DFT results

We ran r2SCAN on monoclinic ThHgN (space group P2$_{1}$/m) and found that its density is 11.11 g/cc, its E$_{compound}$ − E$_{competing}$ phases is -55 meV/atom, its energy of cohesion is 5.03 eV per atom and its D(E$_{F}$) is 0.32 per eV per atom. We ran r2SCANh on hexagonal Bi$_{3}$Au$_{2}$ (space group P6$_{3}$/mmc) and found that its density is 12.44 g/cc and its E$_{compound}$ − E$_{competing}$ phases is 33 meV/atom. When hexagonal PbZr$_{2}$N (space group P6$_{3}$/mmc) is calculated with r2SCAN, the magnetization M is 0.00 Bohr magnetons per atom. We ran r2SCAN on the (51-1) monoclinic Zn$_{2}$Au$_{8}$Sb surface (space group C2/m) and found that its surface formation energy is 0.72 J/m².